First-principles data

Calculations on PtRuZrSc in F4̄3m with LDA yield an E_form of -0.85 eV per atom.
With PBEsol, we obtain for SnCuAu₂ in Pm a cell volume per atom of 17.9 Å³ per atom.
With MACE-MPA-0 (machine-learned potential), we obtain for Tl2Ag2SeTe in P-6m2 a G_Hill of 10.08 GPa, a Hill Young's modulus EH of 27.18 GPa, a C11 of 61.44 GPa, a C12 of 43.59 GPa, a C13 of 16.16 GPa and a C33 of 28.98 GPa.
With PBEsol, we obtain for RhIrZrMg in F4̄3m (remark: without LO-TO splitting) a highest Γ-point phonon frequency of 304 cm⁻¹.
Calculations on Mn₂As₅P₃ in P1 with SevenNet-l3i5 (machine-learned potential) yield a ΘD (elastic) of 330.3 K.
Calculations on NiCuH₃ in Pm3̄m with HSE06 yield a K0 of 131 GPa.
With PBEsol, we obtain for IrCsRb₂Cl₆ in I4/m a computed bandgap of 2.09 eV.
With PBEsol, we obtain for MoNbTiGe in P4mm a cell volume per atom of 15.7 Å³ per atom.
Calculations on VN in I4/mmm (fixed FeN cell) with PET-OMat-S (machine-learned potential) yield a Γ-point frequency of the computational cell's topmost phonon branch of 626.0 cm⁻¹.
With HSE06, we obtain for Al₃GaP₃N in Amm2 an average electron effective mass of 0.23 m_0.
Calculations on beta-ZrBaP₂O₈ with SevenNet-l3i5 (machine-learned potential) yield a cell volume per atom of 15.8 Å³ per atom.
Calculations on TiNb2Al9 in Fmmm with r2SCAN yield a cell volume per atom of 15.7 Å³ per atom.